First-principles data

Q: What does r2SCAN give for Mg-doped monoclinic ZrO<sub>2</sub> (P21/c) with Mg on 6.25% of cation sites and charge-compensating vacancies on 3.12% of O sites (clamped to the polar phase's (001) plane at +2% biaxial strain, in its own lowest orientation, one quasi-random Zr30Mg2O62 cell) (remark: not checked against measurements)?
A: The total energy difference with respect to the Pca2_1 ferroelectric film is -82.6 meV per formula unit.

Q: What does LDA give for ZrO<sub>2</sub> in the monoclinic P21/c phase (clamped to the polar phase's (101) plane at -2% biaxial strain, in its own lowest orientation) (remark: not checked against measurements; the monoclinic phase is strongly distorted)?
A: The total energy difference with respect to the Pca2_1 ferroelectric film is 41.1 meV per formula unit.

Task: estimate the r2SCAN result for vacancy-compensated Zn-doped Pca2₁ ZrO<sub>2</sub>, Zn on 3.12% of cation sites and vacancies on 1.56% of O sites (clamped to the polar phase's (111) plane at 0% biaxial strain, in its own lowest orientation, one quasi-random Zr31ZnO63 cell) (remark: not checked against measurements).
Answer: total energy difference with respect to the Pca2_1 ferroelectric film 0.0 meV per formula unit

Q: What does PBEsol give for orthorhombic antipolar HfO<sub>2</sub> (space group No. 61, Pbca) containing gadolinium on 6.25% of its cation sites and charge-balancing oxygen vacancies on 1.56% of its O sites (clamped to the polar phase's (001) plane at 0% biaxial strain, in its own lowest orientation, one quasi-random Hf30Gd2O63 cell) (remark: not checked against measurements)?
A: The total energy difference with respect to the Pca2_1 ferroelectric film is -11.6 meV per formula unit.